Simulation summary

Formula & Theory & Remark & Result \\
\hline
reaction of adsorbed MoO(NH$_{2}$)Cl$_{3}$ to form adsorbed MoO(HCl)(NH)Cl$_{2}$ at the molybdenum/nitrogen-terminated (001) face of beta-phase Mo$_{2}$N & harmonic transition-state theory on r²SCAN+rVV10//rev-vdW-DF2 & the same calculation in rev-vdW-DF2 missed its lab check on barriers; only an estimate, as no saddle converged & log10 of the forward rate coefficient in s⁻¹ at 200 °C -1.6; log10 of the forward rate coefficient in s⁻¹ at 300 °C 1.0; log10 of the forward rate coefficient in s⁻¹ at 400 °C 2.9; lg(k$_{rev}$/s⁻¹) at 300 °C 11.4 \\
PF$_{2}$(ads) → PF(ads) + F(ads) on Ni-terminated δ-Ni$_{2}$Si(100) (axes b < a < c) & harmonic transition-state theory on r²SCAN+rVV10//rev-vdW-DF2 & the same calculation in rev-vdW-DF2 missed its lab check on barriers & log10 of the forward rate coefficient in s⁻¹ at 200 °C 1.6; log10 of the forward rate coefficient in s⁻¹ at 300 °C 3.5; log10 of the forward rate coefficient in s⁻¹ at 400 °C 4.9; common logarithm of the rate constant of the back reaction in s⁻¹ per site, at 300 °C and unit coverages 1.7 \\
splitting of CCHCHCC(C)O* into co-products CCHCHC* and CCO* on the (111) face of iridium & harmonic transition-state theory on r²SCAN+rVV10//rev-vdW-DF2 & the same calculation in rev-vdW-DF2 missed its lab check on barriers & log10 of the forward rate coefficient in s⁻¹ at 200 °C 7.9; log10 of the forward rate coefficient in s⁻¹ at 300 °C 8.8; log10 of the forward rate coefficient in s⁻¹ at 400 °C 9.5; common logarithm of the rate constant of the back reaction in s⁻¹ per site, at 300 °C and unit coverages 1.9 \\
dissociation of adsorbed OH into adsorbed H and O on Mo(111) & harmonic transition-state theory on r²SCAN+rVV10//rev-vdW-DF2 & the same calculation in rev-vdW-DF2 missed its lab check on barriers & log10 of the forward rate coefficient in s⁻¹ at 200 °C 4.5; log10 of the forward rate coefficient in s⁻¹ at 300 °C 6.0; log10 of the forward rate coefficient in s⁻¹ at 400 °C 7.1; common logarithm of the rate constant of the back reaction in s⁻¹ per site, at 300 °C and unit coverages -0.3 \\